{"compound": "Ge(100)-(2×1), with one OH and one H on each dimer, and every OH on the same side of the row", "system": "surface Ge atom (bonded to O and 2 Ge, and to F of the adsorbate; 1.7 Å below the adsorbate-free surface's top heavy atom) beside reacted XeF2 (split into Xe (with no bond to the surface) and 2 × F (on Ge)), coverage 0.78 per nm²", "method": "r²SCAN+rVV10", "remark": "other products may be lower", "bonded Ge–O distance [Å]": 1.78, "minimum Ge–Ge bond length [Å]": 2.41, "longest Ge-Ge bond distance [Å]": 2.43, "bond length between surface Ge and adsorbate F [Å]": 1.79}